[DFT-PBEsol] orthorhombic ruthenium dinitride [Pnnm], uniaxial strain ε = +3% along [001] (remark: doubtful: the average over energy may be far from the value at the Fermi level itself, and can even change the other way): average DOS within approximately ±0.2 eV of the Fermi level = 0.440 states/eV per atom
[DFT-PBEsol] orthorhombic IrAlO₄ [Cmmm]: average DOS within approximately ±0.2 eV of the Fermi level = 0.393 states/eV per atom, Hill-averaged shear modulus G_H = 119.3 GPa, VRH-averaged elastic modulus E = 307.2 GPa, intraband plasma frequency ω_p (isotropic average) = 2.213 eV, ρ_0λ averaged over transport directions = 24.65 10⁻¹⁶ Ω m², VRH Poisson's ratio = 0.287
[DFT-HSE06] tetragonal Ti₃Cu₂Al [P4/mmm]: average DOS within approximately ±0.2 eV of the Fermi level = 0.745 states/eV per atom
[SCAN+rVV10] rhombohedral ordered CGe₀.₅Si₃.₅ [R3m]: average DOS within approximately ±0.2 eV of the Fermi level = 0.104 states/eV per atom
[MS0] LuCuSi [P63mc]: average DOS within approximately ±0.2 eV of the Fermi level = 0.143 states/eV per atom
[r2SCAN+rVV10] tetragonal Sc₄PtIr₃ [I4/mmm]: average DOS within approximately ±0.2 eV of the Fermi level = 0.333 states/eV per atom
[optB86b-vdW] trigonal Al₃BN₂As₂ [P3m1], in the unit cell of Al₃BN₂P₂: average DOS within approximately ±0.2 eV of the Fermi level = 0.152 states/eV per atom
[DFT-r2SCAN] monoclinic Sc₄GeSe₂O [P2/m]: average DOS within approximately ±0.2 eV of the Fermi level = 0.408 states/eV per atom
[DFT-PBEsol] LuAl [Pm-3m]: average DOS within approximately ±0.2 eV of the Fermi level = 0.402 states/eV per atom, mean magnitude of the group velocity on the Fermi surface = 6.366 10⁵ m/s, Hill-averaged shear modulus G_H = 39.67 GPa, VRH-averaged elastic modulus E = 100.7 GPa, second-order elastic constant C11 = 89.96 GPa, second-order elastic constant C12 = 64.11 GPa
[DFT-PBEsol] TiTaNbRu3 [P3m1]: average DOS within approximately ±0.2 eV of the Fermi level = 1.210 states/eV per atom, second-order elastic constant C11 = 335.5 GPa, second-order elastic constant C12 = 227.2 GPa, second-order elastic constant C13 = 197.0 GPa, second-order elastic constant C33 = 363.6 GPa, second-order elastic constant C44 = 25.72 GPa
[DFT-PBEsol] monoclinic Si₂GeAl [Cm], in the unit cell of Si₂GeSn: average DOS within approximately ±0.2 eV of the Fermi level = 0.377 states/eV per atom, mean magnitude of the group velocity on the Fermi surface = 7.896 10⁵ m/s, intraband plasma frequency ω_p (isotropic average) = 6.706 eV, ρ_0λ averaged over transport directions = 10.89 10⁻¹⁶ Ω m²
[DFT (LDA)] hexagonal WCu₂ [P6/mmm], in the unit cell of TiCu₂: average DOS within approximately ±0.2 eV of the Fermi level = 0.814 states/eV per atom
[PBEsol+SOC] tetragonal Pd₂Cu₂InSn [I4mm]: average DOS within approximately ±0.2 eV of the Fermi level = 0.412 states/eV per atom
[DFT-r2SCAN] tetragonal Sc₂ZrIn [P4/mmm]: average DOS within approximately ±0.2 eV of the Fermi level = 0.861 states/eV per atom, mean magnitude of the group velocity on the Fermi surface = 3.212 10⁵ m/s
[DFT (LDA)] rhombohedral Sc₄Ir₃ [R-3m]: average DOS within approximately ±0.2 eV of the Fermi level = 0.579 states/eV per atom
[DFT (LDA)] Hf2Ta2CN3 [Pmmm]: average DOS within approximately ±0.2 eV of the Fermi level = 0.332 states/eV per atom
[DFT-PBEsol] Ag [Fm-3m]: average DOS within approximately ±0.2 eV of the Fermi level = 0.263 states/eV per atom, mean magnitude of the group velocity on the Fermi surface = 14.19 10⁵ m/s, intraband plasma frequency ω_p (isotropic average) = 9.198 eV, ρ_0λ averaged over transport directions = 8.357 10⁻¹⁶ Ω m² [expt.: plasma energy = 9.17 eV (Drude fit to measured dielectric function)]
[DFT-PBEsol] hexagonal PbGe [P6₃mc]: average DOS within approximately ±0.2 eV of the Fermi level = 0.154 states/eV per atom
[DFT-PBEsol] tetragonal BaAuGe₃ [I4mm]: average DOS within approximately ±0.2 eV of the Fermi level = 0.242 states/eV per atom
[DFT-HSE06] tetragonal La₂PtCuC [P4/mmm], in the unit cell of La₂CoCuC: average DOS within approximately ±0.2 eV of the Fermi level = 0.587 states/eV per atom
[TASK] orthorhombic CoAu₂CuSn₂ [Immm], +1.5% [100] uniaxial strain, lateral dimensions fixed (remark: not the ground state; doubtful: the run may have ended in a false, metastable or unconverged electronic or spin state): average DOS within approximately ±0.2 eV of the Fermi level = 0.533 states/eV per atom, degree of spin polarisation around E_F = -48.05 %, largest single-site spin moment (m_max) = 1.703 Bohr magnetons
[rev-vdW-DF2] Zn2SbTe [Amm2], on the lattice of Cu2SbTe: average DOS within approximately ±0.2 eV of the Fermi level = 0.409 states/eV per atom, mean magnitude of the group velocity on the Fermi surface = 7.020 10⁵ m/s
[DFT-r2SCAN] BaCdAl [I4/mmm]: average DOS within approximately ±0.2 eV of the Fermi level = 0.609 states/eV per atom
[DFT-HSE06] cubic NbCo₂Zn [Fm-3m], biaxially strained by +1.2% in the (001) plane: average DOS within approximately ±0.2 eV of the Fermi level = 0.368 states/eV per atom, degree of spin polarisation around E_F = -41.26 %, largest single-site spin moment (m_max) = 1.884 Bohr magnetons